MgSn5O6 in P4mm, No. 99, (001) biaxial strain, ε = +2.25% by LDA (VWN) -> computed band gap 0.8 eV
In3GaO6 in R3, -2.4% biaxial strain in the (0001) plane, other dimensions held by PBE -> computed band gap 1.5 eV
NaH6TeO6F in R3, No. 146 by PBEsol -> computed band gap 3.9 eV
K4Ag2AsBi in Amm2 by PBEsol -> computed band gap 1.0 eV